- single adatom of Mo on Cu(111) with one quarter of its top-layer sites taken by Pt: transition-state theory on r2SCAN+rVV10 (remark: not checked against measurements; the added element's arrangement is assumed; only a scale, as the barrier is under 3 kT) rate per path of hopping in the easiest direction (400 °C) 8.6e+10 s⁻¹
- N/Ru(0001) (single adatom): transition-state theory on r2SCAN+rVV10 (remark: this method missed its lab check on barriers; the program warned about an electronic state) rate per path of hopping in the easiest direction (25 °C) 0.0013 s⁻¹, rate per path of hopping in the easiest direction (100 °C) 2.1 s⁻¹, rate per path of hopping in the easiest direction (250 °C) 9300 s⁻¹, rate per path of hopping in the easiest direction (400 °C) 1e+06 s⁻¹